Computed values

amorphous SiO2 with 4.1 OH per nm², reaction O-H* + Ru(C6H6)(chd) → O-Ru(C6H6)(chd·H)* (Ru(C6H6)(chd) = (benzene)(1,3-cyclohexadiene)ruthenium), 1.45 nm² cell, gas at 10 Pa / transition-state theory on rev-vdW-DF2//r2SCAN+rVV10 (remark: this method missed its lab check on sticking probabilities; a lower path may exist; one patch of a glass that a learned potential made; the product can fall back, so it assumes a further step that takes 1 s; the slab has a lower form) / log₁₀ of the net reaction rate per surface site (s⁻¹) at 150 °C, side reactions ignored: -1.8 / log₁₀ of the net reaction rate per surface site (s⁻¹) at 250 °C, side reactions ignored: -4.4 / log₁₀ of the net reaction rate per surface site (s⁻¹) at 350 °C, side reactions ignored: -6.1 / log₁₀ of the net reaction rate per surface site (s⁻¹) at 450 °C, side reactions ignored: -7.4